{"compound": "NbTiV2O8", "space_group": "Pm", "method": "DFT-PBE", "net magnetization [μ_B/atom]": 0.25}
{"compound": "rhombohedral Mn2Ag4GaSn", "space_group": "R-3m", "method": "DFT-PBEsol", "near-Fermi-level density of states (DOS, window half-width ≈ 0.2 eV) [states/eV per atom]": 0.339, "degree of spin polarisation around EF [%]": -17.42, "maximum site-projected spin moment [μB]": 3.809}
{"compound": "orthorhombic Pd3Au2CuSn2", "space_group": "Pmm2", "method": "DFT-PBEsol", "volumetric mass density [g/cm^3]": 12.95, "average nearest-neighbor distance [Å]": 2.792, "unit-cell parameter a [Å]": 4.578, "b-axis lattice constant [Å]": 5.839, "cell parameter along the c axis [Å]": 4.864, "average distance from the Au site to its 12 nearest neighbors [Å]": 2.846}
{"compound": "hexagonal CrNb3S6", "space_group": "P6_322", "system": "biaxial ε∥ = +0.5%, (10-10) plane", "method": "DFT-PBEsol", "cell volume per atom [Å³ per atom]": 16.9}